DFT results

According to DFT-r2SCAN, orthorhombic digold trioxide (0 1 0) (Fdd2, #43) (12.8-Å-thick slab) has an electron affinity (EA) of 6.28 eV.

According to DFT-r2SCAN, rhombohedral Ga$_{5}$PAs$_{4}$ (11$\bar{2}$0) (R3m, #160) (6.0-Å-thick slab) has an electron affinity (EA) of 4.72 eV.